DFT results

At the RPBE on r²SCAN+rVV10 geometries level, an MFM capacitor at V = 0 (film: Pca21 HfO2 (001), both electrodes: NbN (111) with Nb termination) (single-domain slab with 8 cation planes, rock-salt-structured NbN strained to match it, abrupt contacts, P = 0 for cubic fluorite) (remark: not checked against measurements) shows an E_z in the film (+z along the out-of-plane polarization) of 4.7 MV/cm.
According to DD-PBE0 on HSE06 geometries, a complex of Cl incorporated on the O sublattice and the F interstitial (Cl(O)–F(i)) in monoclinic O2Zr (charge -1, spin 1/2, on the O site with 3 Zr at a mean 2.09 Å, about C1 symmetry, nucleus: Zr with 6 O at 2.12 to 2.30 Å and 1 Cl at 2.48 Å, with the most spin) (remark: hardly checked against measurements for such a metal; the orbital term is left out, and may be large; the isotropic part lacks core polarization) has a Zr-91 spin-dipolar hyperfine constant A_dip (A∥ = A_iso + 2A_dip) of 11.3 MHz.
According to transition-state theory on r²SCAN+rVV10, the reaction O-WF5* + iPrOH → O-WF4(OiPr)* + HF (co-reactant's ligand exchange; following O-H* + WF6 → O-WF5* + HF; the grafted W is bonded to one O of the surface) on α-cristobalite SiO2(101) surface with 4.9 single silanol groups/nm² (lateral cell size 1.63 nm²) (remark: this method missed its lab check on barriers) has a common logarithm of the reaction rate in s⁻¹ per open site under 1 Torr of reactant gas at 100 °C of 0.5, a common logarithm of the reaction rate in s⁻¹ per open site under 1 Torr of reactant gas at 200 °C of 0.4, a common logarithm of the reaction rate in s⁻¹ per open site under 1 Torr of reactant gas at 300 °C of 0.4, a common logarithm of the reaction rate in s⁻¹ per open site under 1 Torr of reactant gas at 400 °C of 0.4, a log10 of the first-order rate constant in s⁻¹ for barrier crossing from the adsorbed state at 100 °C of 0.7 and a log10 of the first-order rate constant in s⁻¹ for barrier crossing from the adsorbed state at 200 °C of 3.1.
According to r²SCAN+rVV10//rev-vdW-DF2, the overall reaction Ti(C6H6)2 (g) + 2SiH4 (g) → TiSi2 (s) + C6H6 (g) + 3C2H2 (g) + 4H2 (g) (remark: this method missed its lab check, putting depositions too far uphill) has a reaction energy from total electronic energies of 5.65 eV, a reaction free energy at 200 °C with each gas at 1 bar of 1.96 eV, a reaction free energy at 300 °C with each gas at 1 bar of 1.26 eV and a reaction free energy at 400 °C with each gas at 1 bar of 0.56 eV.
At the DFT-LDA level, m-HfO2 (P21/c) with 3.12% N and 3.12% H on the anion sublattice (Hf32O60N2H2 supercell, cell shape and volume relaxed to zero stress) (remark: not checked against measurements) shows an energy difference from the polar Pca2_1 phase, E − E(Pca2_1) of -65.6 meV per formula unit.
According to r²SCAN+rVV10, the reaction O-H* + TiCl4 → O-TiCl3* + HCl (first ligand exchange) on Si0.5Ge0.5(100), with OH on each dimer's Si and H on its Ge, on alternate sides of the row (1.22 nm² cell) (remark: one random arrangement of the alloy) has a d(H–Cl) at the TS (bond formed) of 1.55 angstrom, a d(Ti–O) at the TS (bond formed) of 1.88 angstrom, a R(O-H) in the transition-state geometry, bond broken of 1.21 angstrom, a R(Ti-Cl) in the transition-state geometry, bond broken of 2.91 angstrom and a ν_i(TS), lower bound of 524 1/cm.
According to r²SCAN molecular dynamics, the recoil ejection of S from the surface of clean Mo(100) + 5.1 S/nm² (one trajectory with 7.471 eV imparted along the outward normal to the topmost atom, S, held to the surface by 5 S-Mo bonds, 0.79 nm² surface cell at 0 K) has a normal translational energy E_n of S at time 96.02 fs of 0.63 eV.
According to RPBE on r²SCAN geometries, the vanadium interstitial in C2SiTi3 [P6_3/mmc] has a magnetic moment on the V atom of 0 μB.
According to r2SCAN meta-GGA, Ti replacing Co at the Σ9 (221) symmetric tilt grain boundary about [1-10] in fluorite-type CoSi2 (preferred segregation site, areal solute density 1/1.27 nm⁻²) has a shortest Ti–Si interatomic distance involving the solute of 2.52 angstrom, a shortest Ti–Co interatomic distance involving the solute of 2.68 angstrom, a QTAIM charge of the Ti solute of 1.34 e and a Voronoi volume of the Ti solute of 13.1 Å3.
According to r²SCAN+rVV10, an MFM capacitor at V = 0 (film: Pca21 Hf0.5Zr0.5O2 (001), both electrodes: IrO2 (100) with O termination) (8 cation planes thick, ordered alloy, rutile IrO2 strained to fit the film, abrupt single-domain model, polarization counted from cubic fluorite, with 1 O added for each outermost cation at its top interface, polarized away from the top interface) (remark: not checked against measurements; the film became distorted at an interface) has an E_z in the film (+z along the out-of-plane polarization) of -11.4 MV/cm.
According to rev-vdW-DF2, the band of the Mo-Cl stretch of Cl bonded to Co and Mo (mixed with the symmetric Co-O stretch of O bonded to two Co and Mo; 2 modes per cell) at the reacting site after the step MoO2Cl2 → MoOCl2* + O* on bare Co(0001) (0.8 nm² cell) (remark: such values missed their lab check in r2SCAN+rVV10; the product may have lower forms) has an intensity-weighted centroid of the harmonic frequencies of 319 1/cm.
According to r²SCAN+rVV10, the band of the torsion of OH bonded to Si (one mode per cell) at the reacting site after the step O-Si(SiCl3)Cl2* + H2O → O-Si(SiCl3)Cl(OH)* + HCl (earlier: Si2Cl6 binds at O-H and loses Cl as HCl; SiCl3 = trichlorosilyl) on amorphous InGaZnO4 with a surface OH density of 6.9 nm⁻² (A_cell = 1.2 nm²) (remark: not checked against measurements; one small patch, and a learned potential made the glass; the product may have lower forms) has an integrated IR absorption intensity per cell, polarised along the surface normal of 4.3 km/mol.